Simulation summary

Within r²SCAN+rVV10, the ligand transfer F* + Al(CH3)3 → CH3* + AlF(CH3)2, which hands CH3 to a top Y atom (originally bonded to 8 F) on (010) facet of YF₃ (1.66 nm² cell) (remark: the saddle may be that of another motion) is found to have a C-Y distance at the transition state (a bond that the reaction forms) of 2.53 Å, a Al-F distance at the transition state (a bond that the reaction forms) of 1.69 Å, a Al-C distance at the transition state (a bond that the reaction breaks) of 3.44 Å, a F-Y distance at the transition state (a bond that the reaction breaks, shorter of two) of 2.27 Å, a F-Y distance at the transition state (a bond that the reaction breaks, longer of two) of 4.88 Å and a lower bound on the transition state's imaginary frequency of 44 cm-1.